Formula & Symmetry & Theory & Remark & E − E(P4/nmm ordering) [meV atom⁻¹] \\
\hline
YInN$_2$ & Imm2, no. 44 & DFT-PBE & - & 23.78 \\
PdAu & Imm2, no. 44 & SCAN & doubtful: it includes the strain energy of another functional's geometry & -33.03 \\
AuGaTe$_2$ & I4$_1$/amd, no. 141 & DFT-PBE & doubtful & -0.173 \\
Nb$_2$CN & I4/mmm, no. 139 & revPBE & doubtful: it includes the strain energy of another functional's geometry & -12.77 \\
HfCoNiSi$_2$ & P4$_2$/mmc, no. 131 & DFT (r2SCAN) & doubtful: it includes the strain energy of another functional's geometry & 4.594 \\
ordered Sn$_{0.5}$Ge$_{0.5}$O & Imma, no. 74 & DFT (LDA) & doubtful: it includes the strain energy of another functional's geometry & -2.079 \\
ordered AgI$_{0.5}$Br$_{0.5}$ & Imm2, no. 44 & DFT (LDA) & doubtful: it includes the strain energy of another functional's geometry & -1.051 \\